Calculated properties

formula & symmetry & case & method & result \\
\hline
Ba$_2$CrS$_4$ & Pnma & - & HSE06 & calculated smallest valence-to-conduction band separation at the same k-point 1.87 eV; density 4.03 g cm⁻³; E$_{compound}$ − E$_{competing}$ phases 114 meV per atom \\
LuNbO$_3$ & Immm & - & r2SCAN & calculated smallest valence-to-conduction band separation at the same k-point 0.24 eV \\
BaLaMgF$_7$ & P$\bar{1}$ & spin-unpolarized & r2SCAN+U & calculated smallest valence-to-conduction band separation at the same k-point 7.02 eV \\
Al$_2$MoO$_6$ & R3 & - & r2SCAN & calculated smallest valence-to-conduction band separation at the same k-point 2.73 eV \\
RuSnSi2As5 & P-1 & - & r2SCAN+rVV10 & calculated smallest valence-to-conduction band separation at the same k-point 0.34 eV \\
K$_3$Mn$_5$Al$_2$Ge$_2$O$_{18}$ & C2/m & - & HSE06 & calculated smallest valence-to-conduction band separation at the same k-point 2.48 eV \\
VO$_2$ (vanadium dioxide) & Pbca & - & r2SCAN+U & calculated smallest valence-to-conduction band separation at the same k-point 0.36 eV \\
CuAl$_2$Sn$_2$P$_5$ & P1 & - & r2SCAN+rVV10 & calculated smallest valence-to-conduction band separation at the same k-point 1.03 eV \\
BeAl$_2$S$_4$ & Pc & - & r2SCANh & calculated smallest valence-to-conduction band separation at the same k-point 4.75 eV; density 2.35 g cm⁻³; E$_{compound}$ − E$_{competing}$ phases 9 meV per atom \\
Zn$_2$CoF$_6$ & R$\bar{3}$m & - & r2SCAN+U & calculated smallest valence-to-conduction band separation at the same k-point 3.84 eV \\
ZnGa$_2$TiO$_6$ & C2/m & - & r2SCAN & calculated smallest valence-to-conduction band separation at the same k-point 1.83 eV \\
SrZnSn5 & Cc & - & r2SCAN & calculated smallest valence-to-conduction band separation at the same k-point 0.87 eV \\
TiRuTeO$_7$ & P2$_1$/c & - & r2SCAN+rVV10 & calculated smallest valence-to-conduction band separation at the same k-point 0.57 eV \\
Ba2ThSnO6 & R-3 & - & HSE06 & calculated smallest valence-to-conduction band separation at the same k-point 6.04 eV \\
Au$_2$RuSe$_3$ & P2$_1$ & - & r2SCAN+rVV10 & calculated smallest valence-to-conduction band separation at the same k-point 0.29 eV \\
TeSe$_2$ & P$\bar{3}$m1 & - & r2SCAN+D4 & calculated smallest valence-to-conduction band separation at the same k-point 0.20 eV \\
Sc3CHS2 & R3m & - & HSE06 & calculated smallest valence-to-conduction band separation at the same k-point 1.77 eV \\
Tl$_5$Te$_2$I & I4/mcm & - & HSE06 & calculated smallest valence-to-conduction band separation at the same k-point 0.71 eV \\
Mg2Si3Te6S2 & Fmm2 & - & HSE06 & calculated smallest valence-to-conduction band separation at the same k-point 1.81 eV; calculated E$_{gap}$ with SO coupling 1.82 eV \\
CsBiSe$_2$ & C2/c & - & HSE06 & calculated smallest valence-to-conduction band separation at the same k-point 2.37 eV \\
CoInTeO$_5$ & P2$_1$/m & - & r2SCAN+U+rVV10 & calculated smallest valence-to-conduction band separation at the same k-point 2.10 eV \\
Li$_2$BeGeO$_4$ & C222$_1$ & - & HSE06 & calculated smallest valence-to-conduction band separation at the same k-point 6.38 eV \\
MnNH & P4/nmm & - & HSE06 & calculated smallest valence-to-conduction band separation at the same k-point 2.25 eV \\
Zn$_2$OS & I$\bar{4}$2d & - & HSE06 & calculated smallest valence-to-conduction band separation at the same k-point 2.56 eV \\